Simulation summary

| formula | symmetry | case | functional | remark | surface energy [J/m2] |
|---|---|---|---|---|---|
| Pb3SSe2 | C2/c | (010) surface, 19.2 Å film | PBEsol | - | 0.45 |
| CmO$_2$ | Fm$\bar{3}$m | (111) slab, 9.3 Å slab | PBEsol+SOC | - | 0.83 |
| Sn5STe4 | R-3m | (11-20) surface, 6.6 Å film | HSE06 | doubtful: it includes the strain energy of another functional's geometry | 0.30 |
| SrMg$_6$La$_5$ | Immm | (100) slab, 8.3 Å slab | r²SCAN+SOC | doubtful: it includes the strain energy of another functional's geometry | 0.77 |